Calculated properties

| Crystal | Symmetry | System | Method | Remark | Result |
|---|---|---|---|---|---|
| wurtzite ZnO | - | Zn-site Sn neighboring the Zn vacancy (SnZn–VZn), charge +2, spin 1, about Cs symmetry, nucleus: O with 4 Zn at 1.95 to 1.99 Å, 3.02 Å from the atom with the most spin, mean of 2 alike | r2SCAN on HSE06 geometries | - | ¹⁷O quadrupole coupling constant -0.77 MHz; ∫(ρ↑ − ρ↓) dV over the atom's Voronoi cell 0.043 electrons |
| low-density a-InGaZnO₄ (ρ = 5.24 g/cm³) | - | In atom (bonded to 6 O; 3.42 Å from the defect) at an O vacancy holding two H (charge +2; as one H on metal and a hydroxyl; the missing O was bonded to 2 Ga and 1 Zn; nearest metals Ga at 1.9 Å, Ga at 1.9 Å, Zn at 2.6 Å, In at 3.6 Å and Ga at 3.8 Å) | DFT-r2SCAN | such values missed their lab check, which had only other elements; a learned potential made the glass | nuclear quadrupole interaction constant C_Q(¹¹⁵In) -344 MHz; electric field gradient asymmetry parameter 0.10 |
| non-crystalline SiO₂ with 4.1 surface OH groups per square nanometer | - | reaction [CO2]H* + RuO4 → [CO2]ORuO2(OH)* at a full inhibitor layer of HCOOH (bound by HCOOH + OH* → CHO2* + H2O; 4.1 per nm²), supercell area of 1.45 nm² | optB88-vdW//r2SCAN+rVV10 | not checked against measurements; an unconfirmed saddle; one patch of a glass that a learned potential made; the slab has a lower form | transition-state energy relative to the separated reactants 0.13 eV; energy barrier with respect to the adsorbed state 0.88 eV |
| 4H-SiC | - | Si-site Ni (NiSi), 4H polytype, charge -1, spin 3/2, on the hexagonal site of Si, about C3v symmetry, nucleus: C with 4 Si at 1.88 to 1.90 Å, 4.77 Å from the atom with the most spin, mean of 3 alike | r2SCAN on HSE06 geometries | - | ∫(ρ↑ − ρ↓) dV over the atom's Voronoi cell 0.014 electrons |
| gaseous Mo(dmae)2⁺ | - | quartet, cation of: bis(2-dimethylaminoethoxo)molybdenum | ωB97X-D3(BJ) | - | zero-point vibrational energy (ZPVE) 8.012 eV |
| cubic Au | Fm3̄m, #225 | free-standing (111) slab, 3.1 nm thick,, 13 atomic layers thick, [101̄] transport direction, T = 300 K | PBEsol + non-self-consistent spin-orbit coupling on rescaled r2SCAN geometries | not checked against measurements | G_ball/W 36.3 G₀/nm; ballistic Landauer conductance per cross-sectional area G/A 0.917 ×10¹⁵ S/m²; ballistic conductance per unit area relative to bulk 1.00; σ/σ_bulk in the constant relaxation time approximation with τ = τ_bulk 0.944 |
| gaseous F2 | - | name: fluorine | binary-encounter-Bethe (BEB) theory on Hartree-Fock orbitals with an ωB97M-V threshold | not checked against measurements | electron energy E_max at peak ionization cross section 128 eV |
| Ge–Te bond scission in GeH₂(OH)-TeGeH₃, a molecular model of GeTe, via acidic hydrolysis with H₃O⁺ in water | - | direct mechanism with no adduct intermediate, 3 additional explicit waters, etchant concentration 1 mol/L | r2SCAN-D4/SMD//B3LYP-D4 | this method missed its lab check; probably too high, as the hydronium must stay beside the bond | activation free energy at 25 °C (largest rise from the reactants or any earlier minimum) 98.2 kJ mol⁻¹; log₁₀(k_TST/s⁻¹) per bond (25 °C, [etchant] = 1 M) -4.4 |
| NH₃* + I* → NH₂* + HI* on Al₃Sc(111) (Al/Sc termination) | - | - | rev-vdW-DF2 | not checked against measurements | reaction energy for separately adsorbed reactants and products 1.40 eV |
| amorphous Ga₂O₃ (a-Ga₂O₃) | - | O atom (neighbours Ga at 1.88 Å (which has 5 O), Ga at 1.94 Å (5 O), Ga at 2.00 Å (4 O), Ga at 2.22 Å (5 O); 2.22 Å from the defect) at an O vacancy (charge +1; the missing O was bonded to 3 Ga; nearest metals Ga at 1.7 Å, Ga at 1.9 Å, Ga at 2.4 Å, Ga at 3.3 Å and Ga at 3.6 Å) | HSE06 on r2SCAN geometries | not checked against measurements; a learned potential made the glass; this form is never the stable one in HSE06 | isotropic component of the ¹⁷O hyperfine tensor -86.0 MHz; smallest-magnitude principal value of the ¹⁷O hyperfine tensor -76.0 MHz; intermediate-magnitude principal component of the oxygen-17 hyperfine interaction -76.0 MHz; principal value of A(¹⁷O) with the largest magnitude -105 MHz |
| orthorhombic TiRhSi | Pnma, #62 | crystal structure from r2SCAN, cell edges b, a, c in order of increasing length | r2SCAN + spin-orbit coupling + Boltzmann transport with a constant mean free path | the same calculation in r2SCAN missed its lab check; a component's sign depends on the scattering that is assumed | low-field Hall coefficient R0 for H ∥ a at T = 295 K -0.745 ×10⁻¹⁰ m³/C; ordinary Hall coefficient for B ∥ b and ωcτ ≪ 1 at 295 K (RH < 0 for electrons) 2.26 ×10⁻¹⁰ m³/C; ordinary part of the weak-field Hall coefficient at 295 K for H//c (RH < 0 if electron-like) 0.562 ×10⁻¹⁰ m³/C; orientationally averaged weak-field ordinary Hall coefficient at 295 K 0.692 ×10⁻¹⁰ m³/C |
| gaseous InMe2(CH2Ph)⁺ | - | doublet, cation of: (benzyl)dimethylindium | ωB97X-D3(BJ) | - | zero-point vibrational energy (ZPVE) 5.163 eV |
| zinc-blende BP | F4̄3m, #216 | P-site H (HP), 1×10²⁰ cm⁻³ neutral defects, H displaced from the lattice site after relaxation | PBEsol (partly with r2SCAN force constants) + T-matrix and Boltzmann transport | the same calculation in r2SCAN missed its lab check; from a small supercell, whose images affect the defect strongly | reduction in lattice thermal conductivity at 300 K 70 %; increase in thermal resistivity at 300 K 4.7 m K/kW |
| Ir(CH₂CHCH₂) on Ir(111) | - | - | optB88-vdW//rev-vdW-DF2 | the same calculation in rev-vdW-DF2 missed its lab check | formation energy relative to Ir(s), CH₄(g) and H₂(g) 2.80 eV |
| amorphous WO₃ with 4.1 OH/nm² (model of the native oxide on W) | - | reaction O-H* + Ru(EtCp)2 → O-Ru(EtCp)* + EtCpH (Ru(EtCp)2 = bis(ethylcyclopentadienyl)ruthenium) at a full inhibitor layer of butylphosphonic acid (bound by BuPO3H2 + OH* → PC4H10O3* + H2O; 1.4 per nm²), less one molecule per cell,, supercell area of 1.46 nm² | rev-vdW-DF2//r2SCAN+rVV10 | not checked against measurements; one patch of a glass that a learned potential made | ΔE_rxn (separated reactants → adsorbed products) -0.27 eV |
| Si(110) surface with its remaining dangling bonds terminated by H | - | reaction SnH4(g) → SnH3* + H* (dissociative adsorption) at two bonded surface atoms (bare Si and bare Si), surface supercell of 1.25 nm² | transition-state theory on RPBE//r2SCAN+rVV10 | r2SCAN+rVV10 missed its lab check on barriers | log₁₀ of the rate of crossing the barrier from the gas, per free site, in s⁻¹, at p = 1 Torr and T = 400 °C 1.1; log₁₀ of the rate of crossing the barrier from the gas, per free site, in s⁻¹, at p = 1 Torr and T = 600 °C 1.4; log₁₀ of the rate of crossing the barrier from the gas, per free site, in s⁻¹, at p = 1 Torr and T = 800 °C 1.6; log₁₀ of the rate of crossing the barrier from the gas, per free site, in s⁻¹, at p = 1 Torr and T = 1000 °C 1.8 |
| one Mo atom on free-standing monolayer 1H-MoS2 with one S vacancy in the upper face, at 6% biaxial tension | - | where it lands from above | r2SCAN+rVV10 | - | Bader charge on the Mo atom 0.52 e; Mo magnetic moment (Hirshfeld) 2.44 Bohr magnetons; net magnetic moment (spin) 2 Bohr magnetons; nearest-neighbor Mo-Mo distance 2.56 Å |
| an isolated pair of neutral Si and Ca atoms | - | lowest electronic state found, relative to the separate atoms | scalar-relativistic LDA | not checked against measurements | E_int at R = 0.45 Å 889.5 eV; E_int at R = 0.5 Å 660.9 eV; E_int at R = 0.6 Å 394.0 eV; E_int at R = 0.7 Å 256.0 eV; E_int at R = 0.8 Å 175.9 eV; E_int at R = 0.9 Å 119.0 eV |
| 2H-MoS2 | P63/mmc | F on S's site, with the pure elements as reservoirs | DFT-HSE06 | not checked against measurements | defect formation energy with EF halfway between the VBM and CBM -0.37 eV; thermodynamically stable charge state at EF = E_VBM + Eg/2 0.00 e; formation energy at the VBM for charge state +1 -0.88 eV; formation energy at the VBM for charge state 0 -0.37 eV; formation energy at the VBM for charge state -1 0.99 eV |
| transfer of one hydrogen atom from adsorbed Mo(NH)(CO)₂ to the Mo/N-terminated β-Mo₂N(001) surface to leave adsorbed MoN(CO)₂ | - | - | r2SCAN+rVV10//rev-vdW-DF2 | the same calculation in rev-vdW-DF2 missed its lab check | reaction barrier measured from the adsorbed reactant 1.00 eV |
| carbon–nitrogen-vacancy complex, with carbon on the boron sublattice, in a free-standing hexagonal BN monolayer | - | - | r2SCAN+rVV10 | - | equilibrium charge state at midgap 0.00 e |
| fluorine-on-oxygen substitutional defect in amorphous indium-gallium-zinc oxide (In:Ga:Zn molar ratio of 2:1:3) | - | O site, original bond lengths 1.89 Å (Zn), 2.05 Å (In), 2.12 Å (In) | DFT-HSE06 | a learned potential made the glass; not checked against measurements; one site in one model; includes a lasting rearrangement of the glass | transition level (−/+) below Ec -1.02 eV |
| B3 AlAs | - | Al-site Cu (CuAl), q = -2, no scattering by free electrons or holes | HSE06 (partly with r2SCAN force constants) + T-matrix and Boltzmann transport | the same calculation in r2SCAN missed its lab check on dopants that give free carriers; the defect's scattering is probably a little low | defect concentration nd that lowers κL by 10% at 300 K 3.7e+18 per cm³; defect concentration nd that lowers κL by 50% at 300 K 5.8e+19 per cm³ |
| electron-induced dipolar dissociation of gaseous PHCl₂ into H⁻ and PCl₂⁺ | - | - | ωB97M-V//ωB97X-D3(BJ) | not checked against measurements | 0 K thermochemical threshold energy 10.80 eV |
| hexagonal GaN | - | Ga-site Ge neighboring a F interstitial defect (Ge_Ga–Fᵢ), minimum-energy configuration at every charge state | DD-r2SCAN | the pair may not be bound; not checked against measurements | transition level (0/2+) above Ev 0.32 eV; pressure coefficient of the (+2/0) charge transition level with respect to the valence band edge -15 meV/GPa; pressure coefficient of EC − ε(+2/0) 53 meV/GPa |
| amorphous In-Ga-Zn-O (In:Ga:Zn = 1:3:2) | - | O atom (bonded to 1 In, 1 Ga and 1 Zn; 2.86 Å from the defect) at an O vacancy (charge 0; the missing O was bonded to 3 Ga; nearest metals Ga at 1.4 Å, Ga at 1.6 Å, Ga at 3.3 Å, Zn at 3.3 Å and Zn at 3.3 Å) | LAK on r2SCAN geometries | such values missed their lab check; a learned potential made the glass | electric quadrupole coupling constant C_Q of the O-17 nucleus 3.64 MHz |
| HfF4(100) with one added HfF4 unit | - | ligand transfer F* + AlCl(CH3)2 → CH3* + AlFCl(CH3), which hands CH3 to the added Hf atom (originally bonded to 6 F), 1.52 nm² cell | HSE06-D3(BJ)//r2SCAN+rVV10 | r2SCAN+rVV10 missed its lab check on barriers; a higher saddle may lie on the way; the barrier may be largely the molecule's release from another site | reaction barrier with respect to the adsorbed reactant 1.04 eV; transition-state energy relative to the separated reactants -0.76 eV; reverse barrier from the adsorbed products 0.39 eV; overall barrier including desorption (largest rise from any state to a later one) 2.14 eV |
| isolated neutral Na–I atom pair | - | lowest-lying state found, measured from the free-atom dissociation limit | scalar-relativistic LDA | not checked against measurements | E_int at R = 0.2 Å 10315.1 eV; E_int at R = 0.25 Å 6356.2 eV; E_int at R = 0.3 Å 4221.3 eV; E_int at R = 0.35 Å 2944.1 eV; E_int at R = 0.4 Å 2092.4 eV; E_int at R = 0.45 Å 1510.4 eV |
| TiBr₄(a) + H(a) → TiBr₃(a) + HBr(a) on Al₃Ti(110) (Al-terminated) | - | - | rev-vdW-DF2 | this method missed its lab check; the program warned about an electronic state; only an estimate, as no saddle converged | energy barrier measured from the isolated adsorbed reactants 1.67 eV |
| gas-phase reaction AlMe(NMe2)2 → AlMe(NMe2) + NMe2 | - | - | a collision-limit estimate on r2SCAN-D4//PBE0-D3(BJ) | not checked against measurements | log₁₀ of the upper-bound high-pressure-limit rate coefficient in s⁻¹ at 200 °C -19.0; log₁₀ of the upper-bound high-pressure-limit rate coefficient in s⁻¹ at 300 °C -12.3; log₁₀ of the upper-bound high-pressure-limit rate coefficient in s⁻¹ at 400 °C -7.6 |
| isolated neutral Cu–Xe atom pair | - | energies in the center-of-mass system, collision at zero impact parameter, lowest state found | scalar-relativistic ωB97M-V | not checked against measurements | minimum approach distance at an energy of 1000 eV 0.640 Å; minimum approach distance at an energy of 3000 eV 0.4581 Å |
| rock salt AlN with In on 25% of the cation sites | - | stress-free, one quasi-random Al36In12N48 cell | HSE06 on r2SCAN+rVV10 geometries | the same calculation in r2SCAN+rVV10 missed its lab check | relative energy with respect to the wurtzite phase 537.3 meV per formula unit |